DFT results

[DFT-PBEsol] Ni3Fe (P4/mmm), (110) surface, 5.2 Å thin film: surface energy σ = 2.70 J/m2
[DFT-PBEsol] HfPd6Ag (P4/mmm), lithium atom occupying a palladium lattice site (next to 4 Ag and 8 Pd), 1 in every 24 substituted: N(E) within ~0.4 eV of EF = 0.747 states/eV per atom
[DFT-PBEsol] ZrTaCr2O8 (Cmmm), sulfur atom occupying an oxygen lattice site (next to 2 Cr and 1 Ta), 1 in every 16 substituted (remark: doubtful: it relaxed to a cell whose proportions differ from the given one's by over 8%): N(E) within ~0.4 eV of EF = 0.258 states/eV per atom, degree of spin polarisation around EF = 99.93 %, total spin magnetic moment of the cell = 10 μB, maximum spin magnetic moment on a single atom = 2.216 μB
[DFT-PBEsol] RbKTeF6 (P3): calculated widest gap in the density of states around EF = 4.560 eV, calculated electronic gap between occupied and empty levels = 4.560 eV
[DFT-HSE06] theta-TaN (P-6m2), H substituting for N, 1 in 18: N(E) within ~0.4 eV of EF = 0.171 states/eV per atom
[DFT-PBEsol] Hf2Co6B, (111) film, thickness ≈ 9 Å, indices referred to the ordered cell: lattice parameter a = 5.260 Å, mean nearest-neighbor separation = 2.080 Å, z_max − z_min of the atomic positions = 6.456 Å
[DFT-PBEsol] La2Ni2Zn (Immm), neutral Zn vacancy, 30-atom cell, from the pure elements: E_form = 1.65 eV
[MACE-MPA-0 (machine-learned potential)] Ti3GeN (Cmcm), neutral interstitial nitrogen, pure-element reservoirs, 30-atom supercell: E_form = -0.61 eV
[BEEF-vdW] ordered Cd0.4Zn0.6S (C2), indium atom occupying a zinc lattice site (site 2 of 2), 1 in every 9 substituted (remark: doubtful: it includes the strain energy of another functional's geometry): substitution energy = 1.47 eV
[DFT (LDA)] Ti2AlC MAX phase (P63/mmc), Au substituting for Al, 1 in 8: N(E) within ~0.4 eV of EF = 0.509 states/eV per atom
[DFT-PBEsol] Ba3HfSn2O9 (P-3m1), bismuth atom occupying a tin lattice site, 16.7% Bi substitution: calculated widest gap in the density of states around EF = 1.783 eV, calculated electronic gap between occupied and empty levels = 0.000 eV
[DFT-HSE06] Pt7NiSi8 (Pm), iron atom occupying a platinum lattice site (site 7 of 7), 1 in every 14 substituted: N(E) within ~0.4 eV of EF = 0.182 states/eV per atom